Within r²SCAN+U, trigonal Co₂TeO₆ (space group P-31m) is found to have a density of 6.78 g/cm³ and an energy above competing phases of 65 meV/atom.
Within r2SCAN, NdRu2Ge2 (space group I4/mmm) is found to have a density of 8.93 g/cm³, an energy above competing phases of -119 meV/atom and a states at Fermi level of 0.41 per eV per atom.
orthorhombic NdBCSe (space group Cmce) was studied in r²SCAN+rVV10, where its density equals 6.51 g/cm³.
Nb4C2SeCl2 (space group R3m) was studied in optB86b-vdW, where its density equals 6.37 g/cm³, its energy above competing phases equals 23 meV/atom and its states at Fermi level equals 0.35 per eV per atom.
monoclinic InSeS (space group P2₁/c) was studied in r²SCAN+rVV10, where its density equals 4.84 g/cm³, its energy above competing phases equals 94 meV/atom and its cohesive energy equals 3.33 eV/atom.
orthorhombic BaSnN₂ (space group P2₁2₁2₁) was studied in r²SCAN+rVV10, where its density equals 6.48 g/cm³, its energy above competing phases equals 49 meV/atom and its cohesive energy equals 4.32 eV/atom.
monoclinic Cu₃Ge₂Nb₂O₁₂ (space group C2/m) was studied in r²SCAN+U, where its density equals 5.96 g/cm³ and its energy above competing phases equals 52 meV/atom.
trigonal Zr₂Ni₃Pd₃ (space group P3m1) was studied in r2SCAN, where its density equals 9.69 g/cm³, its energy above competing phases equals 43 meV/atom, its cohesive energy equals 5.31 eV/atom and its states at Fermi level equals 0.18 per eV per atom.
trigonal Sb(SeO₃)F₃ (space group P-3) was studied in vdW-DF-cx, where its density equals 4.28 g/cm³ and its energy above competing phases equals 67 meV/atom.
Within r²SCAN+rVV10, trigonal Pb₃CdI₈ (space group P3m1) is found to have a density of 5.75 g/cm³, an energy above competing phases of 50 meV/atom and a cohesive energy of 2.53 eV/atom.
In experiments on MgTiO3 (R-3), the density is 3.976 g/cm³ (geikielite, single crystal, natural mineral, may contain a little Fe, specific gravity). geikielite (MgTiO3) (space group R-3) was studied in r2SCAN, where its density equals 3.90 g/cm³, its energy above competing phases equals -20 meV/atom and its cohesive energy equals 6.22 eV/atom.
Measurements on Fe3Si (Fm-3m) find a density of 7.191 g/cm³ (single crystal, 293 K). cubic triiron silicide (space group Pm-3n) was studied in r2SCAN, where its density equals 6.99 g/cm³, its energy above competing phases equals -28 meV/atom, its cohesive energy equals 4.88 eV/atom and its states at Fermi level equals 0.39 per eV per atom.
Within r2SCAN, hexagonal Y₂RhAs₂ (space group P6₃/mmc) is found to have a density of 6.51 g/cm³, an energy above competing phases of 92 meV/atom, a cohesive energy of 5.28 eV/atom and a states at Fermi level of 0.56 per eV per atom.
Within r2SCAN, hexagonal SrCe₂O₄ (space group P6₃/mmc) is found to have a density of 6.27 g/cm³, an energy above competing phases of 70 meV/atom and a cohesive energy of 6.41 eV/atom.
Within r2SCAN, trigonal MgHf₁₂N₆S₁₂ (space group P-31m) is found to have a density of 8.28 g/cm³, an energy above competing phases of 75 meV/atom, a cohesive energy of 6.37 eV/atom and a states at Fermi level of 0.36 per eV per atom.
monoclinic ScV₃O₉ (space group C2/c) was studied in r2SCAN, where its density equals 2.66 g/cm³, its energy above competing phases equals -3 meV/atom and its cohesive energy equals 6.14 eV/atom.